When rhombohedral Mg4 Pd1 Zn2 (R-3m) is calculated with DFT-PBEsol (remark: without LO-TO splitting), the highest zone-center phonon frequency is 271 cm-1. When orthorhombic Mg2 S1 Se3 Te4 Zn6 (Fmm2) is calculated with DFT-HSE06, the computed band gap is 2.1 eV. We ran SG4 on hexagonal Rh3 Ru1 (P63/mmc) and found that its formation energy is 0.0 eV/atom. We ran DFT-PBEsol on monoclinic As1 Mo1 P1 (C2/m) (remark: without LO-TO splitting) and found that its highest zone-center phonon frequency is 418 cm-1. When Cd incorporated on the Zn sublattice in tetragonal In1 Pt2 Sr1 Zn1 (I-4m2) (1-in-5 replacement) is calculated with WC, the density of states within about 0.4 eV of the Fermi level is 0.431 states/eV per atom. We ran DFT-r2SCAN on the monoclinic As2 In5 N1 P2 (010) surface (Cm) (thickness t = 8.2 Å) and found that its electron affinity is 4.2 eV. When a neutral In-site vacancy (site 5 of 5) in triclinic ordered InAs0.75Sb0.25 (P1) (relative to the pure elements, supercell of 32 atoms) is calculated with MS0 (remark: doubtful: it includes the strain energy of another functional's geometry), the formation energy is 3.6 eV. We ran mBEEF on a neutral Te antisite on the In site in tetragonal In1 K1 Te2 (I4/mcm) (simulation box of 32 atoms) and found that its net spin moment of the cell is 0.996 μB and its largest spin moment on one atom is 0.252 μB. We ran BEEF-vdW on the tetragonal ordered Mg0.8Zn0.2In (110) surface (P4/mmm) (thickness t = 6.7 Å) (remark: doubtful) and found that its density of states within about 0.2 eV of the Fermi level is 0.500 states/eV per atom. When the hexagonal C2 Nb4 Sn1 Zn1 (11-20) surface (P-6m2) (thickness t = 7.9 Å) is calculated with N12, the density of states within about 0.2 eV of the Fermi level is 0.697 states/eV per atom. When the orthorhombic Bi2 S2 Se1 (010) surface (Immm) (thickness t = 8.3 Å) is calculated with DFT-HSE06, the computed band gap is 1.3 eV. We ran DFT-r2SCAN on the (110) surface of anatase HfO2 (I41/amd) (4.2 Å film) and found that its ionization energy is 5.6 eV. We ran DFT-r2SCAN on the (11-20) surface of HgBiAs (P3m1) (4.1 Å film) and found that its surface energy is 0.2 J/m2. We ran DFT-r2SCAN on the orthorhombic Ba1 Mg2 S3 (010) surface (Immm) (thickness t = 5.2 Å) and found that its computed band gap is 3.3 eV. We ran OFR2 on a neutral Sr-on-Bi antisite in Sr2Sc2Bi2S (I4/mmm) (35-atom cell, from the pure elements) (remark: doubtful: it includes the strain energy of another functional's geometry) and found that its formation energy is 4.3 eV. When a neutral Zn-site vacancy (site 1 of 3) in monoclinic Cd1 Mg2 S6 Zn3 (Cm) (relative to the pure elements, supercell of 48 atoms) is calculated with BEEF-vdW (remark: doubtful: it includes the strain energy of another functional's geometry), the formation energy is 4.4 eV.